Calculated properties

[r2SCAN+U] TmCrO4 [I4122, tetragonal]: mean spins with what they induce (Cr) = 1 μB
[r²SCAN] C6H5F3N2OS [Pnma, orthorhombic]: r2SCAN gap without the coupling = 2.89 eV
[r2SCAN+rVV10] MnNb2Te6 [C2/m, monoclinic]: electrons per atom (filled shells, Mn 3d) = 5.5, band centre from the Fermi level (filled shells, Mn 3d) = -3.30 eV, electrons per atom (filled shells, Nb 4d) = 4.3, band centre from the Fermi level (filled shells, Nb 4d) = -2.22 eV, electrons per atom (filled shells, Te 5s) = 1.8, band centre from the Fermi level (filled shells, Te 5s) = -11.21 eV
[r²SCAN] Hf2TiNiPd3As4 [Pm, monoclinic]: electrons per atom (filled shells, Hf 5d) = 3.1, band centre from the Fermi level (filled shells, Hf 5d) = -3.24 eV, electrons per atom (filled shells, Ti 3d) = 2.9, band centre from the Fermi level (filled shells, Ti 3d) = -2.30 eV, electrons per atom (filled shells, Ni 3d) = 8.9, band centre from the Fermi level (filled shells, Ni 3d) = -2.13 eV